We ran DFT (r2SCAN) on Rh$_3$CuAl$_4$ (P4/mmm, No. 123) and found that its basal-plane resistivity due to electron-phonon scattering at 300 K is 6.008 uOhm cm, its e-ph resistivity at 300 K (I ∥ c) is 5.759 uOhm cm, its λ is 0.130 and its electron mean free path at 300 K is 41.03 nm.

When YScIn2N4 (R-3m) (+0.8% uniaxial strain along [0001]) is calculated with MACE-MPA-0 (machine-learned potential), the average volume per atom is 13.1 Å3/atom.

When Ga$_3$B$_3$As$_4$Sb$_2$ (P3m1, No. 156) (cell parameters taken from Al$_3$B$_3$As$_4$Sb$_2$) is calculated with hybrid DFT (HSE06) (remark: doubtful), the calculated E$_g$ (direct) is 0.581 eV.

We ran DFT (PBEsol) on strontium aluminum tantalate (I4/m, No. 87) and found that its mass per unit volume is 6.787 g cm⁻³, its average nearest-neighbor distance is 2.075 Å, its unit-cell parameter a is 5.493 Å, its c-axis lattice parameter is 7.771 Å and its mean distance d$_{avg}$ of the 6 nearest atoms from the Ta site is 1.977 Å.

When Si$_4$C$_3$Ge (P$\bar{4}$3m, No. 215) (at 16 GPa) is calculated with MS2, the average volume per atom is 11.7 Å3/atom.

We ran DFT (r2SCAN) on Zr2GaN (R-3m) and found that its E$_{form}$ is -1.24 eV per atom.

We ran DFT (r2SCAN) on Zr2Co2Ag (Immm) and found that its longest Ag bond length in the first coordination shell is 2.634 Å.

We ran hybrid DFT (HSE06) on CdIn$_2$Te$_2$Se$_2$ (C2, No. 5) and found that its lowest Γ-point phonon frequency excluding acoustic modes (imaginary reported as negative) is 49.32 cm⁻¹.

We ran DFT (PBEsol) on ScBi3S6 (R-3) and found that its electron effective mass is 0.43 m_0.

When HfCdZn (P4/nmm) (on the lattice of HfAgZn) is calculated with DFT (r2SCAN), the basal-plane resistivity due to electron-phonon scattering at 300 K is 42.71 uOhm cm, the e-ph resistivity at 300 K (I ∥ c) is 68.04 uOhm cm, the λ is 0.880 and the electron mean free path at 300 K is 3.324 nm.

We ran DFT-LDA on Li$_2$BeSiTe$_4$ (I$\bar{4}$, No. 82) and found that its electron effective mass is 0.59 m_0.

When Sc2Te2Se (Cc) (+3% shear strain between [010] and [001]) is calculated with evGW0@r2SCAN, the calculated E$_g$ is 1.68 eV.